formula & symmetry & system & functional & remark & result \\
\hline
GaF3(01-12) + 1 GaF3 unit & - & reaction Ga(NH3)2* + 3 F* → GaF3(NH3)2(g) at the added Ga atom (originally bonded to 6 F), 2.01 nm² cell & r²SCAN+rVV10 & not checked against measurements; a state may be metastable & desorption energy of the volatile etch product 3.81 eV \\
oxygen vacancy near the HfO2/Ge(001) interface & - & 3.4 Å into the amorphous HfO2 from interface 1, the upper (001) face of Ge against HfO2, at a site bonded to 3 Hf & DFT (r2SCAN) & one site in one model; one charge is only metastable; includes a wider rearrangement of the stack; the defect moves or rebonds away from this site; a lower structure may be missing; the same calculation in HSE06 missed its lab check & (+2/0) charge transition level above the Ge VBM 0.27 eV \\
monolayer of GaSe atop a polar In2Te3 monolayer isostructural with α-In2Se3 & - & 2×2 on √3×√3 cells, rotated by 30°, the polar layer strained to fit, the polar layer's dipole away from GaSe, which lies on its sixfold side & HSE06 on r²SCAN+rVV10 geometries & not checked against measurements & ΔE_C (GaSe − polar layer) 1.292 eV; E_CBM(GaSe) − E_vac(below the polar layer) -2.353 eV \\
pristine Re(0001) & - & ordered monolayer of the carboxylic acid C7H6O2 (R-COOH → RCOO* + ½ H2, R = phenyl), 4.36 molecules per nm², 2 per cell & r²SCAN+rVV10 on rev-vdW-DF2 geometries & not checked against measurements & work function of the bare surface 5.17 eV \\
Ti (titanium) & P6_3/mmc, hexagonal & free-standing (10-11) nanofilm (thickness 2.9 nm), 26 atomic layers, both faces Ti-terminated and cut 0.37 Å above the next layer, 300 K, current along [11-2-3] & PBEsol on rescaled r²SCAN geometries & not checked against measurements; functionals differ widely on its moments & width-normalised ballistic conductance for a chemical potential shift of -0.2 eV 13.8 G₀/nm; width-normalised ballistic conductance for a chemical potential shift of -0.1 eV 14.8 G₀/nm; width-normalised ballistic conductance for a chemical potential shift of +0.1 eV 17.5 G₀/nm; width-normalised ballistic conductance for a chemical potential shift of +0.2 eV 18.5 G₀/nm \\
the aqueous cleavage of the Si-N bond of Si(OH)3-N(CH3)SiH3 (a cluster model of SiCN) by F⁻ & - & 3 further explicit waters, etchant at 1 mol/L, associative path & ωB97M-V/SMD//B3LYP-D4 & this method missed its lab check & ΔE(IM3, adduct) relative to separated reactants -44.3 kJ/mol; E_elec rel. to isolated reactants (TS4, Si-N breaking) -40.0 kJ/mol; product complex (PC) electronic energy relative to infinitely separated reactants -78.2 kJ/mol \\
H_i point defect near the interface of a-La2O3 on a-SiO2 & - & 4.0 Å into the amorphous La2O3 from interface 1, bonded to 1 La + 1 O at charge +1, bonded to 3 La at charge -1 & HISS & one site in one model; a metastable level in HSE06; the H stays a proton, with its electrons on the stack's own atoms; a charge may be bound only by the small cell; the same calculation in HSE06 missed its lab check & thermodynamic transition level ε(+1/0) relative to the valence band maximum of amorphous La2O3 4.65 eV \\
amorphous In-Ga-Zn-O (In:Ga:Zn = 1:4:1) & - & Zn atom (bonded to 5 O; 3.76 Å from the defect) at an O vacancy holding one H (charge +1; as H on metal; the missing O was bonded to 1 In and 2 Ga; nearest metals Ga at 1.8 Å, Ga at 1.9 Å, In at 2.4 Å, Ga at 3.2 Å and Ga at 3.5 Å) & DFT (r2SCAN) & not checked against measurements; a learned potential made the glass; without the cell's charged background, about 0.2 eV higher per unit of positive charge; with the core hole its sign may differ & initial-state Zn 1s core-level shift (CLS) from the mean Zn binding energy in the defect-free film -0.36 eV; change in the atom's initial-state Zn 1s binding energy on introducing the defect 0.05 eV \\
the second transition state in the aqueous cleavage of the Ga-As bond of Ga(OH)2(H2O)-AsH2 (a cluster model of GaAs) by HF & - & 1 further explicit water, etchant at 1 mol/L, a path on which the metal first binds the new group; at this point: 3 H transfers & ωB97M-V/SMD//B3LYP-D4 & - & Ga(central)–As(leaving) Wiberg index 0.80; IAO charge on the central Ga atom 1.18 e; IAO partial charge of the leaving arsenic atom 0.10 e \\
amorphous In-Ga-Zn-O (In:Ga:Zn = 2:1:3) & - & O atom (bonded to 3 In at 2.04 to 2.18 Å), defect-free, quenched sample 3 & LAK on r²SCAN geometries & such values missed their lab check; a learned potential made the glass & ¹⁷O quadrupolar coupling constant C_Q 4.61 MHz \\
OH-terminated α-cristobalite SiO2(101) bearing 4.9 single Si–OH groups per square nanometer & - & O atom (in H3O2Si; bonded to O and Si) of the adsorbed product of the step O-SiH3* + H2O2 → O-SiH2(OOH)* + H2 (earlier: SiH3(NiPr2) binds at O-H and loses NiPr2 as HNiPr2), coverage 0.61 per nm² & r²SCAN ΔSCF on r²SCAN+rVV10 geometries & not checked against measurements; the product may have lower forms & O 1s initial-state CLS relative to the O bonded to H and O in the free H2O2 molecule 0.05 eV \\
loss of one N atom from adsorbed NHN to the Ir(100) surface, leaving NH* and N* & - & - & harmonic transition-state theory on optB88-vdW//rev-vdW-DF2 & the same calculation in rev-vdW-DF2 missed its lab check on barriers & log₁₀ of the forward rate constant k_f (s⁻¹) at 200 °C 8.7; log₁₀ of the forward rate constant k_f (s⁻¹) at 300 °C 9.5; log₁₀ of the forward rate constant k_f (s⁻¹) at 400 °C 10.1; 300 °C reverse rate constant per site at unit coverages, log10(k/s⁻¹) 5.1 \\